Formula; Symmetry; Case; measured; Method; Remark; Result
vanadium molybdenum sulfide (V₂MoS₆); -; two-dimensional crystal; -; DFT-PBEsol; doubtful: the gap is so narrow that the bands may be crossed or inverted; theoretical band gap 0.0 eV
dhcp lanthanum; -; initial symmetry P63/mmc; -; DFT-PBE; doubtful: it includes the strain energy of another functional's geometry; energy relative to the bcc structure -132.3 meV/atom
Sc3Ru2; P63/m; -; -; DFT-r2SCAN; -; volume 20 Å³/atom
MgY2Ge2; P4/mbm; +1.5% biaxial strain in the (100) plane; -; SevenNet-0 (machine-learned potential); -; "energy relative to the unstrained cell 2.929 meV/atom; mean in-plane stress, positive in tension 1.369 GPa"
indium gallium arsenide (InGa₂As₃); Pm, No. 6; Pm ordering, 50% unlike pairs; -; DFT-PBEsol; -; theoretical band gap 0.0 eV
SrTiO₃ (strontium titanate); P6₃/mmc, No. 194; [11̄00] axis strained by +2%, remaining dimensions unchanged; -; DFT-r2SCAN; -; "hole mass (harmonic mean over directions) 1.599 m_e; energy relative to the unstrained cell 3.937 meV/atom; uniaxial stress, positive in tension 5.069 GPa"
strontium zirconium titanium oxide (Sr₂ZrTiO₆); I4/m, No. 87; -; -; DFT-PBE; -; theoretical band gap 2.5 eV
WVSe4; P21/c; spins alternating (001) planes; -; RPBE; doubtful: it includes the strain energy of another functional's geometry; energy relative to the ferromagnetic start 72.27 meV per V atom
Ga₅As₄Sb; Cm, No. 8; -; -; PET-OMat-S (machine-learned potential); -; bulk modulus 55 GPa
lead zirconium selenide (PbZrSe₃); P6₃/mmc, No. 194; -; -; DFT-PBEsol; -; formation energy -0.7 eV/atom
GeBiSbTe4; I-4m2; -; -; DFT-PBE; -; volume 33 Å³/atom
NiBrI; -; two-dimensional crystal; -; DFT-HSE06; doubtful; electron affinity 3.6 eV
CaTiO₂S; P4/mmm, No. 123; -; -; DFT-PBEsol; -; theoretical smallest direct gap 1.196 eV
Sc2In; P63/mmc; +1% biaxial strain in the (11-20) plane; -; DFT-PBE; -; volume 24 Å³/atom
mercury zinc telluride (Hg₂ZnTe₃); C2, No. 5; biaxial ε_∥ = +2%, (001) plane; -; DFT (LDA); -; hole mass (harmonic mean over directions) 0.521 m_e
zinc-blende ZnS; F4̄3m, No. 216; -; density 4.079 g/cm³ (cubic, single crystal, 302 K), a = 5.42 Å (β); DFT-PBEsol; -; "density 4.224 g/cm³; mean distance to the nearest neighbour 2.317 Å; lattice constant a 5.351 Å; mean distance from the Zn site to its 4 nearest neighbours 2.317 Å"